* reaction Al(dmap)Cl2* → Al(dmap)Cl* + Cl* on Al/Ni-terminated NiAl(110), dmap: 1-dimethylamino-2-propoxide: harmonic transition-state theory on optB88-vdW//rev-vdW-DF2 (remark: the same calculation in rev-vdW-DF2 missed its lab check on barriers; an adsorbate has partly split; the saddle has no imaginary mode on a rigid slab) log10(kf/s⁻¹) at 200 °C 10.5, log10(kf/s⁻¹) at 300 °C 11.0, log10(kf/s⁻¹) at 400 °C 11.4
* NH3* dissociation to NH2* and H* on the Ir(111) surface with 1.9 preadsorbed EtCp ligands per nm², 1.61 nm² cell: rev-vdW-DF2 r(N···H) of the scissile bond in the transition structure 1.62 Å, magnitude of the imaginary frequency at the transition state in the rigid-slab approximation 727 1/cm, net charge on the adsorbate at the saddle point (Bader partitioning) -0.16 e, zero-point energy correction to the forward activation energy -0.22 eV
* orthorhombic dinickel silicide (space group Pnma), Si-site Co: PBEsol local magnetic moment of the Co defect atom, positive when parallel to the cell's total moment 1.62 μ_B
* InGaZnO4 with an amorphous structure, O atom (bonded to 2 In and 1 Ga; 3.77 Å from the defect) at an O vacancy holding one H (charge -1; as H on metal; the missing O was bonded to 2 Ga and 1 Zn; nearest metals Zn at 1.6 Å, Ga at 1.8 Å, Ga at 1.9 Å, Zn at 3.2 Å and In at 3.3 Å): r2SCAN (remark: not checked against measurements; a learned potential made the glass; it may ionize in a larger cell; metals trap two of the electrons, and in HSE06 such forms are almost never as stable as charge +1; without the cell's charged background, about 0.2 eV higher per unit of positive charge; with the core hole its sign may differ) initial-state oxygen 1s core-electron binding energy minus its mean value in the film without defects 0.29 eV, initial-state contribution to the O 1s binding energy shift, referenced to the same atom with no defect present 0.04 eV
* gas-phase protolysis Ru(EtCp)(dmpd) + N2H4 → Ru(NH2NH)(EtCp) + Hdmpd, Hdmpd: 2,4-dimethyl-1,3-pentadiene, dmpd: 2,4-dimethylpentadienyl: PW6B95-D3(BJ)//ωB97X-D3(BJ) (remark: the same calculation in ωB97M-V missed its lab check on activation energies; the saddle lies below the separated products) ΔH‡(298 K) relative to separated reactants on the singlet surface 84.7 kJ/mol
* amorphous Al2O3 with 7.2×10¹⁴ OH/cm², reaction O-H* + WCl5 → O-WCl4* + HCl at a full inhibitor layer of bis(dimethylamino)dimethylsilane (bound by SiMe2(NMe2)2 + H* → SiC4H12N* + C2H7N; 1.8 per nm²), 1.11 nm² cell: rev-vdW-DF2//r2SCAN+rVV10 (remark: not checked against measurements; one patch of a glass that a learned potential made; the slab has a lower form) final-state energy with products adsorbed, relative to reactants at infinite separation -0.74 eV, overall energy change of reaction from isolated reactants to isolated products -0.79 eV
* aqueous half-reaction [MoO(H2O)5]²⁺ + H⁺ + e⁻ ⇌ [Mo(OH)(H2O)5]²⁺: r2SCAN-D4/SMD//B3LYP-D4 with no outer waters (remark: the same calculation in ωB97M-V/SMD missed its lab check; the method's mean absolute error on like measurements is 0.26 V) standard electrode potential relative to the standard hydrogen electrode (SHE) -0.02 V
* single Ru adatom on Cu(111) covered by one pseudomorphic Co layer: PBEsol (remark: the added element's arrangement is assumed) nearest-neighbor Co distance at the saddle point of the minimum-barrier hop 2.25 Å, adatom height at the transition state of the easiest hop, relative to the clean surface's outermost atom 1.63 Å, atoms-in-molecules (AIM) charge at the saddle point of the minimum-barrier hop -0.08 e, adatom spin moment magnitude (Hirshfeld) at the lowest-barrier hopping saddle point 1.96 μ_B